Relaxed structures from a DFT study of a Ga vacancy near the interface of pseudomorphic Al0.5Ga0.5N on GaN(0001)

They can include metastable forms and reference structures, such as a clean host or a free molecule. Learned potentials proposed many of the starting structures, and made any amorphous part.

A periodic cell (Al80Ga239N320, charge +2, net moment 1 μB), relaxed in HSE06:
639
Lattice="12.7344 11.0283 0 -12.7344 11.0283 0 0 0 25.6158" pbc="T T T"
N -0.025 1.829 0.71
N -4.794 4.596 0.678
N -1.617 4.597 0.716
N 1.555 4.575 0.685
N -0.002 7.34 0.686
N 6.338 7.31 0.731
N -6.377 7.36 0.681
N -3.192 7.362 0.726
N -11.154 10.097 0.715
N -7.971 10.121 0.685
N -4.787 10.133 0.738
N -1.596 10.104 0.687
N 1.602 10.085 0.739
N 4.766 10.091 0.692
N 7.947 10.093 0.73
N 11.13 10.1 0.675
N -9.587 12.85 0.685
N -3.198 12.865 0.694
N -0.001 12.855 0.731
N 3.175 12.855 0.683
N 6.356 12.861 0.725
N 9.529 12.859 0.675
N -4.822 15.615 0.732
N -1.604 15.616 0.733
N 1.582 15.616 0.681
N 4.768 15.624 0.724
N -3.183 18.375 0.728
N -0.006 18.371 0.677
N 3.181 18.382 0.722
N 4.691 4.546 0.771
N 3.21 7.308 0.784
N -6.39 12.913 0.783
Ga -3.212 3.67 1.325
Ga -0.044 3.661 1.328
Ga -4.791 6.433 1.328
Ga -1.603 6.435 1.338
Ga 1.574 6.411 1.326
Ga -9.556 9.191 1.337
Ga -6.382 9.194 1.331
Ga -3.19 9.202 1.345
Ga -0.009 9.178 1.333
Ga 6.351 9.175 1.334
Ga 9.552 9.19 1.343
Ga -11.181 11.926 1.328
Ga -7.988 11.949 1.325
Ga -1.601 11.94 1.335
Ga 1.596 11.935 1.347
Ga 4.762 11.936 1.333
Ga 7.948 11.943 1.341
Ga 11.113 11.935 1.32
Ga -3.198 14.696 1.335
Ga 0.002 14.698 1.344
Ga 3.173 14.695 1.33
Ga 6.36 14.704 1.342
Ga -4.766 17.464 1.341
Ga -1.583 17.458 1.344
Ga 1.586 17.454 1.328
Ga 4.775 17.464 1.342
Ga -0.016 20.205 1.326
Ga 3.088 3.624 1.371
Ga 4.784 6.351 1.366
Ga 3.194 9.167 1.358
Ga -4.787 11.97 1.358
Ga -6.433 14.753 1.366
N -3.2 3.676 3.288
N -0.031 3.661 3.281
N -4.784 6.445 3.291
N -1.594 6.437 3.295
N 1.625 6.352 3.287
N 3.224 9.089 3.32
N -9.552 9.205 3.294
N -6.387 9.226 3.294
N -3.2 9.219 3.303
N 0.008 9.161 3.296
N 6.357 9.153 3.299
N 9.555 9.196 3.3
N -11.177 11.943 3.281
N -1.607 11.945 3.298
N 1.601 11.912 3.305
N 4.767 11.92 3.297
N 7.946 11.939 3.298
N 11.116 11.941 3.282
N -8.013 12.027 3.287
N -4.837 12.035 3.32
N -3.211 14.71 3.301
N 0.001 14.691 3.302
N 3.18 14.693 3.292
N 6.361 14.701 3.299
N -4.726 17.485 3.302
N -1.573 17.457 3.302
N 1.598 17.458 3.29
N 4.779 17.469 3.298
N -0.005 20.216 3.289
N 4.927 6.1 3.498
N -6.576 15 3.498
Ga -9.633 12.958 3.849
Ga -0.036 1.826 3.912
Ga 1.621 4.485 3.85
Ga -4.786 4.603 3.929
Ga -1.611 4.598 3.921
Ga 0.007 7.32 3.928
Ga -6.372 7.371 3.929
Ga -3.193 7.366 3.924
Ga -11.149 10.108 3.923
Ga -7.982 10.141 3.927
Ga -4.797 10.145 3.929
Ga -1.587 10.103 3.933
Ga 1.606 10.069 3.931
Ga 4.778 10.091 3.946
Ga 7.964 10.111 3.932
Ga 11.146 10.114 3.93
Ga 0.004 12.849 3.93
Ga -3.189 12.873 3.946
Ga 3.184 12.857 3.934
Ga 6.356 12.863 3.929
Ga 9.535 12.868 3.927
Ga -1.577 15.622 3.933
Ga 1.597 15.62 3.931
Ga 4.771 15.625 3.927
Ga -3.131 18.404 3.941
Ga 0.018 18.381 3.933
Ga 3.188 18.386 3.925
Ga 3.175 7.257 3.976
Ga 6.471 7.366 3.98
Ga -6.451 12.908 3.976
Ga -4.706 15.7 3.981
N 5.189 4.832 4.102
N 4.949 4.694 5.502
N 1.62 4.593 5.819
N -9.54 12.898 5.818
N 0.001 1.844 5.869
N -4.772 4.604 5.885
N -1.584 4.601 5.877
N 0.016 7.343 5.879
N 3.201 7.34 5.896
N -6.364 7.368 5.885
N -3.179 7.361 5.881
N 6.422 7.381 5.905
N -11.133 10.123 5.879
N -7.958 10.133 5.879
N -4.775 10.126 5.883
N -1.582 10.107 5.887
N 1.604 10.098 5.885
N 4.786 10.107 5.896
N 7.974 10.12 5.887
N 11.154 10.12 5.886
N -6.366 12.888 5.895
N -3.175 12.873 5.896
N 0.008 12.862 5.887
N 3.188 12.865 5.889
N 6.369 12.869 5.887
N 9.555 12.875 5.884
N -1.571 15.629 5.888
N 1.602 15.627 5.888
N 4.779 15.629 5.885
N -4.719 15.653 5.905
N -3.153 18.395 5.894
N 0.017 18.39 5.889
N 3.192 18.392 5.883
Ga 3.164 3.668 6.438
Ga -3.182 3.684 6.52
Ga 0 3.676 6.499
Ga -4.774 6.442 6.52
Ga -1.592 6.438 6.518
Ga 1.594 6.425 6.513
Ga 4.822 6.496 6.482
Ga -9.546 9.197 6.52
Ga -6.366 9.202 6.52
Ga -3.181 9.196 6.521
Ga 0.007 9.186 6.522
Ga 3.192 9.2 6.531
Ga 6.389 9.227 6.543
Ga 9.568 9.207 6.532
Ga -4.76 11.95 6.53
Ga -1.578 11.944 6.527
Ga 1.6 11.944 6.524
Ga -11.146 11.957 6.5
Ga -7.965 11.959 6.512
Ga 4.78 11.955 6.528
Ga 7.965 11.961 6.526
Ga 11.143 11.956 6.521
Ga -6.288 14.713 6.483
Ga -3.136 14.703 6.543
Ga 0.02 14.702 6.526
Ga 3.192 14.707 6.524
Ga 6.37 14.711 6.523
Ga -1.564 17.468 6.533
Ga 1.606 17.466 6.524
Ga 4.781 17.468 6.521
Ga 0.01 20.228 6.524
Ga -4.724 17.488 6.559
N 3.226 3.703 8.384
N 4.796 6.424 8.423
N -6.365 14.728 8.424
N -3.174 3.683 8.474
N 0.019 3.686 8.454
N -4.77 6.441 8.475
N -1.585 6.439 8.473
N 1.603 6.433 8.457
N -9.543 9.2 8.474
N -6.363 9.202 8.473
N -3.181 9.198 8.477
N 0.008 9.189 8.474
N 3.194 9.187 8.479
N 6.377 9.197 8.486
N 9.561 9.199 8.486
N -1.584 11.949 8.479
N 1.599 11.944 8.48
N 4.782 11.949 8.481
N -11.128 11.966 8.455
N -7.955 11.961 8.457
N -4.771 11.959 8.478
N 7.966 11.953 8.482
N 11.152 11.957 8.474
N -3.171 14.709 8.487
N 0.009 14.705 8.483
N 3.191 14.707 8.479
N 6.374 14.709 8.48
N -4.756 17.472 8.493
N -1.578 17.467 8.487
N 1.602 17.467 8.479
N 4.782 17.468 8.479
N 0.011 20.229 8.477
Ga 0.008 1.847 9.106
Ga -4.768 4.603 9.113
Ga -1.583 4.601 9.109
Ga 1.61 4.601 9.088
Ga 4.792 4.606 9.105
Ga 3.193 7.349 9.1
Ga -6.361 7.36 9.113
Ga -3.181 7.357 9.115
Ga 0.007 7.354 9.111
Ga 6.383 7.361 9.113
Ga -11.133 10.121 9.11
Ga -7.953 10.118 9.11
Ga -4.772 10.114 9.118
Ga -1.584 10.111 9.116
Ga 1.597 10.108 9.12
Ga 4.783 10.117 9.123
Ga 7.97 10.119 9.128
Ga 11.155 10.12 9.118
Ga -9.538 12.883 9.088
Ga -6.364 12.877 9.1
Ga -3.171 12.868 9.122
Ga 0.008 12.866 9.121
Ga 3.19 12.87 9.118
Ga 6.372 12.872 9.12
Ga 9.559 12.875 9.115
Ga -4.759 15.632 9.113
Ga -1.576 15.629 9.128
Ga 1.603 15.628 9.118
Ga 4.781 15.628 9.118
Ga -3.162 18.393 9.132
Ga 0.016 18.39 9.119
Ga 3.191 18.386 9.117
N 1.61 4.596 11.041
N -9.542 12.884 11.041
N 0.005 1.843 11.062
N -4.767 4.601 11.068
N -1.584 4.597 11.065
N 4.78 4.598 11.052
N 3.193 7.348 11.055
N -6.36 7.361 11.067
N -3.18 7.355 11.072
N 0.012 7.353 11.062
N 6.372 7.354 11.061
N -11.138 10.119 11.067
N -7.952 10.122 11.062
N -4.774 10.115 11.072
N -1.584 10.112 11.069
N 1.595 10.107 11.075
N 4.783 10.112 11.072
N 7.963 10.111 11.081
N 11.152 10.117 11.07
N -6.366 12.878 11.055
N -3.176 12.871 11.072
N 0.003 12.866 11.077
N 3.19 12.869 11.072
N 6.369 12.868 11.077
N 9.559 12.872 11.068
N -4.771 15.626 11.061
N -1.588 15.626 11.081
N 1.599 15.629 11.072
N 4.778 15.627 11.075
N -3.178 18.384 11.083
N 0.009 18.389 11.072
N 3.187 18.387 11.074
Ga -3.179 3.68 11.713
Ga 0.011 3.682 11.694
Ga 3.189 3.681 11.71
Ga -4.773 6.437 11.714
Ga -1.584 6.437 11.701
Ga 1.598 6.432 11.705
Ga 4.783 6.437 11.704
Ga -9.544 9.199 11.701
Ga -6.366 9.195 11.714
Ga -3.178 9.195 11.705
Ga 0.003 9.189 11.716
Ga 3.191 9.19 11.703
Ga 6.37 9.192 11.718
Ga 9.56 9.198 11.711
Ga -1.588 11.947 11.719
Ga 1.599 11.949 11.708
Ga 4.777 11.95 11.719
Ga -11.133 11.958 11.695
Ga -7.957 11.956 11.705
Ga -4.771 11.954 11.702
Ga 7.966 11.954 11.708
Ga 11.147 11.953 11.714
Ga -6.36 14.71 11.704
Ga -3.18 14.706 11.718
Ga 0.009 14.707 11.71
Ga 3.187 14.706 11.718
Ga 6.374 14.71 11.705
Ga -4.772 17.463 11.716
Ga -1.581 17.467 11.712
Ga 1.597 17.465 11.718
Ga 4.782 17.467 11.704
Ga 0.006 20.225 11.716
N 0.037 3.699 13.648
N -11.106 11.972 13.648
N -3.209 3.662 13.678
N 3.158 3.663 13.672
N -4.803 6.42 13.68
N 1.567 6.416 13.671
N -1.558 6.453 13.653
N 4.809 6.451 13.653
N -9.517 9.213 13.654
N -6.396 9.178 13.679
N -3.151 9.211 13.657
N -0.028 9.173 13.681
N 3.217 9.205 13.655
N 6.34 9.172 13.682
N 9.585 9.21 13.662
N -7.987 11.937 13.671
N -1.621 11.931 13.684
N 4.747 11.93 13.684
N 11.117 11.934 13.679
N -4.745 11.97 13.654
N 1.625 11.964 13.66
N 7.992 11.967 13.66
N -6.336 14.726 13.653
N -3.213 14.69 13.682
N 0.033 14.723 13.662
N 3.156 14.688 13.683
N 6.401 14.724 13.658
N -4.804 17.445 13.68
N 1.565 17.447 13.683
N -1.558 17.481 13.663
N 4.809 17.483 13.657
N -0.026 20.206 13.681
Ga 0.007 1.844 14.274
Al -4.774 4.597 14.263
Ga -1.585 4.599 14.275
Al 1.594 4.597 14.263
Ga 4.781 4.599 14.281
Al -6.366 7.355 14.264
Ga -3.179 7.356 14.277
Al 0.002 7.352 14.262
Ga 3.188 7.354 14.279
Al 6.368 7.352 14.268
Ga -11.136 10.116 14.275
Al -7.958 10.114 14.261
Ga -4.771 10.115 14.278
Al -1.591 10.11 14.267
Ga 1.597 10.11 14.28
Al 4.776 10.108 14.267
Ga 7.963 10.113 14.281
Al 11.145 10.112 14.266
Al -9.549 12.87 14.262
Ga -6.363 12.871 14.279
Al -3.184 12.868 14.267
Ga 0.005 12.868 14.282
Al 3.184 12.866 14.268
Ga 6.371 12.87 14.28
Al 9.552 12.869 14.264
Al -4.775 15.625 14.268
Ga -1.587 15.626 14.282
Al 1.593 15.624 14.267
Ga 4.78 15.627 14.278
Ga -3.179 18.384 14.282
Al 0.002 18.383 14.267
Ga 3.189 18.386 14.277
N 0.029 1.857 16.232
N -4.808 4.578 16.16
N -1.562 4.613 16.233
N 1.561 4.577 16.159
N 4.803 4.612 16.238
N -6.4 7.337 16.16
N -0.031 7.333 16.16
N 6.333 7.332 16.164
N -3.154 7.37 16.236
N 3.212 7.367 16.237
N -11.114 10.129 16.234
N -7.992 10.095 16.159
N -4.747 10.129 16.237
N -1.624 10.091 16.163
N 1.621 10.124 16.238
N 4.742 10.088 16.163
N 7.985 10.124 16.239
N 11.109 10.091 16.162
N -3.218 12.848 16.163
N 3.15 12.846 16.164
N 9.518 12.848 16.16
N -9.583 12.85 16.159
N -6.34 12.885 16.237
N 0.028 12.882 16.24
N 6.394 12.882 16.238
N -4.81 15.605 16.164
N -1.565 15.639 16.24
N 1.558 15.605 16.163
N 4.803 15.641 16.236
N -3.157 18.396 16.239
N -0.034 18.362 16.163
N 3.212 18.4 16.235
Ga -3.194 3.672 16.803
Al 0.005 3.68 16.799
Ga 3.173 3.671 16.808
Ga -4.785 6.429 16.804
Al -1.587 6.437 16.8
Ga 1.582 6.428 16.808
Al 4.78 6.436 16.807
Al -9.546 9.195 16.799
Ga -6.377 9.187 16.805
Al -3.179 9.195 16.802
Ga -0.01 9.184 16.807
Al 3.188 9.192 16.805
Ga 6.356 9.184 16.81
Al 9.554 9.193 16.802
Ga -7.969 11.944 16.807
Ga -1.603 11.942 16.809
Al 1.596 11.949 16.804
Ga 4.765 11.94 16.808
Al 7.963 11.95 16.801
Ga 11.133 11.943 16.803
Al -11.138 11.952 16.799
Al -4.771 11.952 16.805
Al -6.363 14.708 16.806
Ga -3.195 14.699 16.811
Al 0.004 14.707 16.804
Ga 3.174 14.699 16.806
Al 6.371 14.708 16.8
Ga -4.786 17.455 16.811
Al -1.588 17.464 16.804
Ga 1.583 17.457 16.805
Al 4.78 17.466 16.8
Ga -0.009 20.214 16.804
N 0.03 3.696 18.696
N 4.805 6.45 18.704
N -1.561 6.453 18.697
N -9.519 9.21 18.696
N -3.154 9.211 18.699
N 3.214 9.205 18.702
N 9.579 9.206 18.699
N -11.112 11.967 18.696
N -4.747 11.968 18.702
N 1.622 11.963 18.701
N 7.988 11.963 18.697
N -6.338 14.723 18.704
N 0.029 14.722 18.7
N 6.397 14.722 18.696
N -1.563 17.478 18.7
N 4.806 17.481 18.696
N -3.22 3.657 18.764
N 3.148 3.657 18.771
N -4.811 6.415 18.765
N 1.557 6.414 18.77
N -6.402 9.174 18.767
N -0.035 9.17 18.77
N 6.33 9.167 18.772
N -7.994 11.93 18.769
N -1.629 11.929 18.771
N 4.739 11.924 18.769
N 11.107 11.927 18.764
N -3.222 14.685 18.773
N 3.148 14.683 18.767
N -4.813 17.44 18.774
N 1.557 17.441 18.766
N -0.035 20.198 18.765
Ga 0.003 1.841 19.33
Al -4.787 4.591 19.33
Ga -1.59 4.599 19.331
Al 1.58 4.591 19.335
Ga 4.779 4.598 19.34
Al -6.377 7.349 19.332
Al -0.009 7.348 19.337
Al 6.357 7.345 19.343
Ga -3.18 7.357 19.333
Ga 3.188 7.354 19.341
Ga -11.139 10.112 19.331
Al -7.968 10.106 19.335
Ga -4.772 10.115 19.337
Al -1.602 10.105 19.337
Ga 1.597 10.111 19.339
Al 4.765 10.102 19.34
Ga 7.961 10.111 19.336
Al 11.132 10.103 19.33
Al -9.561 12.861 19.334
Ga -6.364 12.871 19.34
Al -3.195 12.862 19.341
Ga 0.004 12.868 19.337
Al 3.174 12.86 19.335
Ga 6.37 12.869 19.333
Al 9.539 12.861 19.33
Al -4.786 15.618 19.343
Ga -1.589 15.625 19.338
Al 1.582 15.618 19.334
Ga 4.779 15.627 19.332
Ga -3.181 18.382 19.338
Al -0.01 18.374 19.332
Ga 3.188 18.384 19.331
N -4.819 4.574 21.225
N 1.547 4.573 21.233
N -6.408 7.333 21.227
N -0.039 7.328 21.234
N 6.324 7.323 21.243
N -8 10.091 21.232
N -1.632 10.087 21.233
N 4.734 10.08 21.238
N 11.098 10.084 21.225
N -9.593 12.842 21.232
N -3.228 12.845 21.24
N 3.142 12.84 21.231
N 9.505 12.842 21.225
N -4.821 15.6 21.243
N 1.55 15.599 21.229
N -0.042 18.355 21.227
N 0.021 1.852 21.295
N -1.571 4.611 21.296
N 4.796 4.607 21.311
N -3.16 7.371 21.299
N 3.209 7.362 21.31
N -11.12 10.123 21.295
N -4.752 10.13 21.304
N 1.619 10.119 21.306
N 7.979 10.119 21.302
N -6.346 12.885 21.31
N 0.025 12.878 21.303
N 6.389 12.879 21.297
N -1.571 15.635 21.305
N 4.798 15.639 21.296
N -3.163 18.391 21.305
N 3.208 18.396 21.296
Ga -3.205 3.667 21.857
Al -0.008 3.675 21.859
Ga 3.16 3.664 21.858
Ga -4.793 6.426 21.86
Al -1.596 6.435 21.863
Ga 1.576 6.425 21.869
Al 4.773 6.428 21.877
Al -9.552 9.19 21.861
Ga -6.383 9.183 21.864
Al -3.186 9.193 21.867
Ga -0.016 9.182 21.867
Al 3.183 9.184 21.875
Ga 6.35 9.177 21.872
Al 9.547 9.188 21.863
Al -11.149 11.944 21.859
Ga -7.975 11.941 21.869
Ga -1.608 11.939 21.867
Al 1.592 11.944 21.868
Ga 4.758 11.936 21.864
Al 7.954 11.945 21.863
Ga 11.121 11.937 21.855
Al -4.78 11.951 21.875
Al -6.373 14.705 21.877
Ga -3.202 14.697 21.874
Al -0.001 14.702 21.867
Ga 3.168 14.695 21.862
Al 6.364 14.704 21.861
Ga -4.793 17.451 21.876
Al -1.593 17.459 21.865
Ga 1.577 17.452 21.86
Al 4.775 17.462 21.862
Ga -0.018 20.207 21.856
N 3.127 3.646 23.828
N -3.232 3.651 23.819
N 0.018 3.692 23.759
N -4.818 6.413 23.823
N 1.555 6.407 23.843
N 4.801 6.433 23.789
N -1.566 6.453 23.763
N -9.522 9.21 23.76
N -6.409 9.174 23.828
N -3.16 9.214 23.767
N -0.041 9.166 23.832
N 3.213 9.19 23.781
N 6.323 9.151 23.843
N 9.575 9.203 23.762
N -8.001 11.934 23.842
N -1.637 11.926 23.832
N 4.733 11.915 23.828
N 11.092 11.92 23.816
N -11.122 11.961 23.758
N -4.759 11.976 23.781
N 1.62 11.956 23.768
N 7.98 11.957 23.761
N -6.355 14.728 23.789
N -3.236 14.686 23.845
N 0.026 14.718 23.766
N 3.142 14.677 23.824
N 6.392 14.719 23.759
N 1.552 17.437 23.822
N -1.564 17.474 23.764
N 4.805 17.48 23.76
N -0.044 20.192 23.818
N -4.821 17.434 23.85
Ga -0.015 1.832 24.372
Al -4.792 4.591 24.392
Ga -1.607 4.596 24.377
Al 1.567 4.581 24.39
Ga 4.742 4.577 24.388
Al -0.013 7.346 24.397
Ga 3.188 7.34 24.408
Al 6.351 7.335 24.417
Al -6.379 7.35 24.394
Ga -3.19 7.356 24.385
Ga -11.149 10.102 24.376
Al -7.972 10.106 24.396
Ga -4.781 10.115 24.393
Al -1.603 10.105 24.399
Ga 1.592 10.103 24.394
Al 4.764 10.098 24.403
Ga 7.955 10.104 24.387
Al 11.13 10.101 24.388
Al -9.577 12.856 24.39
Ga -6.375 12.878 24.408
Al -3.196 12.862 24.405
Ga 0 12.862 24.39
Al 3.173 12.858 24.397
Ga 6.361 12.865 24.385
Al 9.532 12.859 24.389
Al -4.797 15.617 24.418
Ga -1.593 15.622 24.39
Al 1.582 15.616 24.395
Ga 4.772 15.623 24.384
Ga -3.18 18.379 24.386
Al -0.008 18.372 24.391
Ga 3.183 18.379 24.382
